DFT results

hydroxylated α-Al2O3(0001) surface with 15.3 bridging OH groups per nm², C atom (in a molecule with no bond to the surface; bonded to 3 C and Ru; one of 3 alike) of intact adsorbed (2,4-dimethylpentadienyl)(ethylcyclopentadienyl)ruthenium, 0.73 nm⁻² coverage / r2SCAN ΔSCF on r2SCAN+rVV10 geometries (remark: its lab check passed, but had no case like this) / binding energy E_b of the carbon 1s level with respect to the vacuum level of the surface without adsorbates (calibrated to one measured line) 289.40 eV
(0001) face of ruthenium with 25% of its hcp hollows filled by oxygen in a 2×2 superstructure, C atom (bonded to O and Cr, and to 3 Ru of the surface; one of 3 alike) of intact adsorbed Cr(CO)6, 0.99 nm⁻² coverage / RPBE ΔSCF on r2SCAN+rVV10 geometries (remark: its lab check passed, but had no case like this; at best metastable, as a reacted form is lower) / BE(C 1s) relative to the Fermi edge with single-line experimental calibration 285.37 eV
bare β-Si3N4(0001), C atom (bonded to 3 C) of intact adsorbed Ru(EtCp)2, coverage 0.67 per nm² / PBEsol ΔSCF on r2SCAN+rVV10 geometries (remark: its lab check passed, but had no case like this; the surface is metastable, as it has a lower form; partly dissociated, with a bond stretched by over 18%; less sure, as electrons probably drifted into a level that the hole pulls down) / binding energy E_b of the carbon 1s level with respect to the vacuum level of the surface without adsorbates (calibrated to one measured line) 290.24 eV
bare Cu(111), C atom (in C6H18N3Sn; bonded to 3 H and N; one of 6 alike) of reacted Sn(NMe2)4 (split into C6H18N3Sn (on Cu) and C2H6N (on Cu)), coverage 0.67 per nm² / PBEsol ΔSCF on r2SCAN+rVV10 geometries (remark: its lab check passed, but had no case like this; other products may be lower) / BE(C 1s) relative to the Fermi edge with single-line experimental calibration 284.90 eV
adsorbate-free β-Ga2O3(010), C atom (in C4H10Ga; bonded to 2 H, C and Ga; C-C 1.53 Å, C-Ga 1.96 Å) of reacted GaEt3 (split into C4H10Ga (on O) and C2H5 (on Ga)), 0.73 nm⁻² coverage / HSE06 ΔSCF on r2SCAN+rVV10 geometries (remark: its lab check passed, but had no case like this; the surface is metastable, as it has a lower form; other products may be lower) / binding energy E_b of the carbon 1s level with respect to the vacuum level of the surface without adsorbates (calibrated to one measured line) 289.62 eV
hydroxylated ZnO(10-10) surface of wurtzite with 3.0 terminal OH, 3.0 bridging OH and 3.0 H2O molecules per nm², C atom (in C5H7O2; bonded to H and 2 C) of reacted acetylacetone (enol) (split into C5H7O2 (on Zn) and H (on O)), 0.75 nm⁻² coverage / HSE06 ΔSCF on r2SCAN+rVV10 geometries (remark: other products may be lower) / binding energy E_b of the carbon 1s level with respect to the vacuum level of the surface without adsorbates (calibrated to one measured line) 288.98 eV
bare Pnma-NiSi(010) (shortest cell edge along b), C atom (bonded to 3 H and C; one of 4 alike) of intact adsorbed Si(OEt)4, 0.44 nm⁻² coverage / PBEsol ΔSCF on r2SCAN+rVV10 geometries (remark: its lab check passed, but had no case like this; the thin slab distorts; the surface is metastable, as it has a lower form) / BE(C 1s) relative to the Fermi edge with single-line experimental calibration 285.47 eV
bare 4H-SiC(11-20), C atom (in C2H3O2; bonded to 3 H and C) of reacted acetic acid (split into C2H3O2 (on C and Si) and H (on C)), coverage 0.93 per nm² / PBEsol ΔSCF on r2SCAN+rVV10 geometries (remark: other products may be lower) / binding energy E_b of the carbon 1s level with respect to the vacuum level of the surface without adsorbates (calibrated to one measured line) 289.79 eV / C 1s BE shift from the substrate signal 1.68 eV
(101) face of alpha-cristobalite SiO2 carrying 4.9 hydroxyls per square nanometre as single silanols, C atom (in C7H9Mn; bonded to H, 2 C and Mn; one of 4 alike) of the adsorbed product of the step O-H* + Mn(EtCp)2 → O-Mn(EtCp)* + EtCpH, 0.61 nm⁻² coverage / r2SCAN ΔSCF on r2SCAN+rVV10 geometries (remark: its lab check passed, but had no case like this; the product may have lower forms) / binding energy E_b of the carbon 1s level with respect to the vacuum level of the surface without adsorbates (calibrated to one measured line) 289.38 eV
bare AlN(10-10), C atom (bonded to O and Mo; C-O 1.21 Å, C-Mo 1.95 Å; one of 2 alike) of intact adsorbed Mo(CO)6, coverage 1.08 per nm² / PBEsol ΔSCF on r2SCAN+rVV10 geometries (remark: its lab check passed, but had no case like this; a bond of the surface opens) / binding energy E_b of the carbon 1s level with respect to the vacuum level of the surface without adsorbates (calibrated to one measured line) 290.74 eV
bare GaAs(110), C atom (bonded to 3 H and N; C-N 1.47 Å; one of 2 alike) of intact adsorbed Sn(NMe2)4, coverage 0.74 per nm² / HSE06 ΔSCF on r2SCAN+rVV10 geometries (remark: its lab check passed, but had no case like this; partly dissociated, with a bond stretched by over 18%) / binding energy E_b of the carbon 1s level with respect to the vacuum level of the surface without adsorbates (calibrated to one measured line) 290.08 eV
bare rutile SnO2(110), C atom (in C3H9Si; bonded to 3 H and Si; C-Si 1.85 Å; one of 2 alike) of reacted SiMe3Cl (split into C3H9Si (on O) and Cl (on Sn)), coverage 0.78 per nm² / PBEsol ΔSCF on r2SCAN+rVV10 geometries (remark: its lab check passed, but had no case like this; other products may be lower) / binding energy E_b of the carbon 1s level with respect to the vacuum level of the surface without adsorbates (calibrated to one measured line) 289.43 eV
OH-terminated bixbyite Y2O3(111) with a bridging OH density of 3.1 nm⁻², C atom (in C2H5Zn; bonded to 3 H and C) of the adsorbed product of the step O-H* + ZnEt2 → O-ZnEt* + C2H6, 0.52 nm⁻² coverage / r2SCAN ΔSCF on r2SCAN+rVV10 geometries (remark: its lab check passed, but had no case like this; the product may have lower forms) / binding energy E_b of the carbon 1s level with respect to the vacuum level of the surface without adsorbates (calibrated to one measured line) 288.93 eV
clean Ta(110) surface, C atom (bonded to H and 2 C, and to 2 Ta of the surface) of intact adsorbed hexafluoroacetylacetone (enol), 0.81 nm⁻² coverage / r2SCAN ΔSCF on r2SCAN+rVV10 geometries (remark: its lab check passed, but had no case like this) / BE(C 1s) relative to the Fermi edge with single-line experimental calibration 284.42 eV
hydroxylated monoclinic ZrO2(-111) surface (4.5 bridging OH/nm²), C atom (bonded to 4 C) of intact adsorbed dicobalt hexacarbonyl tert-butylacetylene, 0.75 nm⁻² coverage / r2SCAN ΔSCF on r2SCAN+rVV10 geometries (remark: its lab check passed, but had no case like this; at best metastable, as a reacted form is lower; less sure, as electrons probably drifted into a level that the hole pulls down) / binding energy E_b of the carbon 1s level with respect to the vacuum level of the surface without adsorbates (calibrated to one measured line) 290.55 eV
bare Ge(100), with buckled dimers (p(2×2)), C atom (in C2H6Al; bonded to 3 H and Al; one of 2 alike) of the adsorbed product of the step AlMe3 → AlMe2* + Me*, coverage 0.78 per nm² / PBEsol ΔSCF on r2SCAN+rVV10 geometries (remark: its lab check passed, but had no case like this; the product may have lower forms) / binding energy E_b of the carbon 1s level with respect to the vacuum level of the surface without adsorbates (calibrated to one measured line) 287.82 eV
hydroxylated monoclinic HfO2(001), with 7.6 bridging OH per nm², C atom (in C12H29N3Ta; bonded to 2 H, N and C; one of 4 alike) of the adsorbed product of the step O-H* + Ta(NtBu)(NEt2)3 → O-Ta(NtBu)(NEt2)2* + HNEt2, coverage 0.95 per nm² / r2SCAN ΔSCF on r2SCAN+rVV10 geometries (remark: its lab check passed, but had no case like this; the product may have lower forms) / binding energy E_b of the carbon 1s level with respect to the vacuum level of the surface without adsorbates (calibrated to one measured line) 290.33 eV
bare anatase TiO2(101), C atom (bonded to 2 O and C) of intact adsorbed CF3COOH, coverage 0.86 per nm² / PBEsol ΔSCF on r2SCAN+rVV10 geometries (remark: its lab check passed, but had no case like this; less sure, as electrons probably drifted into a level that the hole pulls down) / binding energy E_b of the carbon 1s level with respect to the vacuum level of the surface without adsorbates (calibrated to one measured line) 294.82 eV
clean (10-10)-oriented GaN surface, C atom (bonded to 2 H, C and Al; one of 2 alike) of intact adsorbed AlEt3, 1.01 nm⁻² coverage / PBEsol ΔSCF on r2SCAN+rVV10 geometries (remark: its lab check passed, but had no case like this; at best metastable, as a reacted form is lower) / binding energy E_b of the carbon 1s level with respect to the vacuum level of the surface without adsorbates (calibrated to one measured line) 288.65 eV
clean (100)-oriented TiN surface, C atom (bonded to 3 H and C; one of 4 alike) of intact adsorbed Hf(NEtMe)4, 0.56 nm⁻² coverage / RPBE ΔSCF on r2SCAN+rVV10 geometries (remark: its lab check passed, but had no case like this; the hole is probably overscreened in this small cell; a charge-transfer final state, so the main line may lie higher) / BE(C 1s) relative to the Fermi edge with single-line experimental calibration 286.19 eV
clean Ir(111) surface, C atom (in C6H18N3Ti; bonded to 3 H and N; one of 6 alike) of the adsorbed product of the step Ti(NMe2)4 → Ti(NMe2)3* + NMe2*, 0.98 nm⁻² coverage / PBEsol ΔSCF on r2SCAN+rVV10 geometries (remark: its lab check passed, but had no case like this; the product may have lower forms) / BE(C 1s) relative to the Fermi edge with single-line experimental calibration 285.22 eV
bare (100)-oriented silicon surface with asymmetric dimers in a primitive (2×2) pattern, C atom (in C5H5; bonded to H and 2 C; C-C 1.36 to 1.47 Å; one of 2 alike) of the adsorbed product of the step MgCp2 → Mg(C5H5)* + C5H5*, 0.85 nm⁻² coverage / HSE06 ΔSCF on r2SCAN+rVV10 geometries (remark: its lab check passed, but had no case like this; the product may have lower forms; less sure, as electrons probably drifted into a level that the hole pulls down) / binding energy E_b of the carbon 1s level with respect to the vacuum level of the surface without adsorbates (calibrated to one measured line) 289.72 eV
amorphous Ta2O5 surface at a coverage of 4.7 OH per nm², C atom (in C6H15O3Ti; bonded to 3 H and C; one of 4 alike) of the adsorbed product of the step O-Ti(OiPr)3* + H2O → O-Ti(OH)(OiPr)2* + iPrOH (earlier: Ti(OiPr)4 binds at O-H and loses OiPr as iPrOH), 0.79 nm⁻² coverage / PBEsol ΔSCF on r2SCAN+rVV10 geometries (remark: its lab check passed, but had no case like this; one small patch, and a learned potential made the glass; the surface is metastable, as it has a lower form; the product may have lower forms) / binding energy E_b of the carbon 1s level with respect to the vacuum level of the surface without adsorbates (calibrated to one measured line) 289.17 eV
clean Mo(110) surface, C atom (in CH3Al; bonded to 3 H and Al) of reacted AlMeCl2 (split into CH3Al (on Mo) and 2 × Cl (on Mo)), 0.89 nm⁻² coverage / r2SCAN ΔSCF on r2SCAN+rVV10 geometries (remark: its lab check passed, but had no case like this; other products may be lower; a charge-transfer final state, so the main line may lie higher) / BE(C 1s) relative to the Fermi edge with single-line experimental calibration 283.36 eV
clean C54-TiSi2(001), C atom (in C6MoO5; bonded to O and Mo; C-O 1.15 Å, C-Mo 2.05 Å; one of 4 alike) of reacted Mo(CO)6 (split into C6MoO5 (on Si and Ti) and O (on Si and Ti)), 0.64 nm⁻² coverage / RPBE ΔSCF on r2SCAN+rVV10 geometries (remark: its lab check passed, but had no case like this; the thin slab distorts; the surface is metastable, as it has a lower form; other products may be lower) / BE(C 1s) relative to the Fermi edge with single-line experimental calibration 285.91 eV
clean Rh(111) surface, C atom (in CH3S; bonded to 3 H and S) of reacted MeSH (split into CH3S (on Rh) and H (on Rh)), 1.01 nm⁻² coverage / RPBE ΔSCF on r2SCAN+rVV10 geometries (remark: its lab check passed, but had no case like this; other products may be lower) / BE(C 1s) relative to the Fermi edge with single-line experimental calibration 284.94 eV
chlorine-passivated Si0.5Ge0.5(100)-2×1 surface (one Cl on each dimer atom), C atom (bonded to H, N and C; one of 2 alike) of intact adsorbed pyridine, 0.82 nm⁻² coverage / r2SCAN ΔSCF on r2SCAN+rVV10 geometries (remark: one random arrangement of the alloy; a bond of the surface opens; less sure, as electrons probably drifted into a level that the hole pulls down) / binding energy E_b of the carbon 1s level with respect to the vacuum level of the surface without adsorbates (calibrated to one measured line) 291.82 eV
hydroxylated hexagonal La2O3(0001) with a surface OH concentration of 10.0 × 10¹⁴ cm⁻², C atom (bonded to H, O and 2 C) of intact adsorbed iPrOH, 0.83 nm⁻² coverage / HSE06 ΔSCF on r2SCAN+rVV10 geometries (remark: its lab check passed, but had no case like this; one of several forms of this termination; the surface is metastable, as it has a lower form; a little less sure, as it converged slowly) / binding energy E_b of the carbon 1s level with respect to the vacuum level of the surface without adsorbates (calibrated to one measured line) 290.90 eV
clean (110)-oriented RuAl surface, C atom (bonded to 2 C, and to Ru of the surface) of intact adsorbed dicobalt hexacarbonyl tert-butylacetylene, 1.00 nm⁻² coverage / r2SCAN ΔSCF on r2SCAN+rVV10 geometries (remark: its lab check passed, but had no case like this; partly dissociated, with a bond stretched by over 18%; at best metastable, as a reacted form is lower) / BE(C 1s) relative to the Fermi edge with single-line experimental calibration 283.74 eV